Task: estimate the CHGNet 0.3.0 (machine-learned potential) result for the calcium aluminum gallium oxide CaAlGa3O7 (P1, No. 1) (+1% uniaxial strain along [010]).
Answer: volume 13.7 Å³/atom